Calculated properties

Calculations on Ti3AlC in Pm-3m with DFT (LDA) yield an average DOS within approximately ±0.2 eV of the Fermi level of 0.568 states/eV per atom.
With r2SCAN+rVV10, we obtain for intermetallic NiRu2 in #164 (in the unit cell of NiCu2) an average DOS within approximately ±0.2 eV of the Fermi level of 1.183 states/eV per atom, an avg. Fermi velocity v_F of 4.192 10⁵ m/s, a direction-averaged Drude plasma frequency of 8.786 eV, a Drude ħω_p (ab-plane component) of 9.387 eV, a c-axis unscreened plasma energy of 7.440 eV and a direction-averaged resistivity scaling figure of merit (ρ_0λ) of 3.824 10⁻¹⁶ Ω m².